compound	symmetry	system	theory	root-mean-square displacement of Te along one axis at 298 K by PBEsol [Å]
TiTe	P-6m2	element: Te	PBEsol, harmonic	0.067